First-principles data

orthorhombic AlZnSr$_{2}$ [Amm2, No. 38] was studied in r2SCAN, where its elastic tensor component C$_{44}$ equals 18.3 GPa, its elastic tensor component C$_{55}$ equals 10.0 GPa and its elastic tensor component C$_{66}$ equals 17.8 GPa.

Within r2SCAN, orthorhombic Pt$_{3}$La$_{4}$Si [Pmm2, No. 25] is found to have an unscreened Drude ħω_p of 3.48 eV, a smallest principal Drude plasma energy ħω_p of 1.81 eV, an energy of the lowest-lying plasmon of 12.13 eV, a plasmonic FOM (−Re ε/Im ε) at 633 nm of 0.04, a percentage of solar radiation absorbed by an opaque slab of 46 % and a light transmittance τ$_{v}$ of a 10 nm layer of 31 %.